First-principles data

SrLa(11-20) (P-6m2, hexagonal), slab thickness = 5.8 Å by optB88-vdW → work function 1.63 eV
SnGeSb4Te8 (Cm, monoclinic), freestanding sheet, 2 ML by DFT-LDA (remark: doubtful) → work function 5.22 eV
Mo3InTe3(0001) (P63/m, hexagonal), slab thickness = 11.5 Å by DFT (r2SCAN) → work function 4.70 eV
Zr2TaC3 (P-3m1), (10-10) surface, 5.6 Å film by DFT-LDA → work function 3.79 eV
TiTaAl4(010) (Amm2, orthorhombic), slab thickness = 5.9 Å by DFT-LDA → work function 4.47 eV
Y2BNBr2, C_N in a sheet, substituted fraction x = 1/4 by DFT (PBE) (remark: doubtful) → work function 4.58 eV
rock-salt LaSe(001) (Fm-3m, cubic), slab thickness = 15.3 Å by PBE+SOC → work function 2.50 eV
B2 RuAl (Pm-3m), (110) surface, 12.6 Å film by DFT-LDA → work function 5.00 eV
ordered In0.8Ga0.2Te(100) (C2/m, monoclinic), slab thickness = 12.4 Å by DFT (r2SCAN) → work function 4.38 eV
Co2Cu2Al (I4/mmm), (001) surface, 7.3 Å film by DFT (PBE) → work function 4.44 eV
NbW2Mo (Imm2), (010) surface, 6.8 Å film by DFT (PBE) → work function 4.70 eV
Cu3Au-type HfRh3(111), slab thickness = 9.1 Å by optB88-vdW → work function 4.88 eV
SrCu2N2(110) (P2/m, monoclinic), slab thickness = 12.5 Å by DFT (r2SCAN) → work function 2.79 eV
Heusler MnNi2Sn(110), slab thickness = 6.3 Å by DFT (PBE) → work function 4.27 eV
NbP(110) (I41md, tetragonal), slab thickness = 5.9 Å by DFT (PBEsol) → work function 3.88 eV
cubic CoGe(001), slab thickness = 11.6 Å by DFT-LDA → work function 4.52 eV
WMo2ReS8 (Pm), sheet, 1 layer by DFT-LDA → work function 4.29 eV
NiSi(001) (Pmmn, orthorhombic), slab thickness = 9.4 Å by DFT (r2SCAN) → work function 4.62 eV [measured: NiSi (Pnma): work function = 4.82 eV]
CdHgPCl (R3m, rhombohedral), freestanding sheet, 2 ML by r2SCAN+D3(BJ) (remark: doubtful: the k-mesh, or the interpolation on it, may be too coarse) → work function 4.06 eV
PtFe, slab cut parallel to the (110) plane, thickness ≈ 8 Å by DFT (r2SCAN) → work function 4.93 eV
Ni3Ga2Sb2(110) (C2/m, monoclinic), slab thickness = 3.6 Å by DFT-LDA → work function 4.56 eV
ordered Hf0.5Ti0.5Si(010) (P21/m, monoclinic), slab thickness = 5.6 Å by DFT (PBE) → work function 3.94 eV
hexagonal Na3Bi(0001) (P63/mmc, hexagonal), slab thickness = 8.4 Å by DFT (r2SCAN) → work function 3.90 eV
Li, slab cut parallel to the (11-20) plane, about 8 Å thick, with scandium in place of the outermost lithium by DFT (PBE) → work function 3.10 eV